PBEsol run on CoPdNi2N [P4/mmm] (remark: without LO-TO splitting) finished: ω_max(Γ) = 590 cm^-1